Calculated properties

Formula, Case, Method, Remark, ¹⁷O NMR quadrupolar coupling parameter C_Q [MHz], Asymmetry parameter of the nuclear quadrupole interaction
low-density amorphous structure of InGaZnO4 at 5.53 grams per cubic centimetre, "O atom (bonded to 2 In and 1 Zn; 3.60 Å from the defect) at an O vacancy holding two H (charge 0; as two H on metals; the missing O was bonded to 2 In and 1 Zn; nearest metals In at 2.0 Å, Zn at 2.1 Å, In at 2.1 Å, Zn at 3.6 Å and Zn at 3.6 Å)", DFT (r2SCAN), such values missed their lab check; a learned potential made the glass, 5.22, 0.49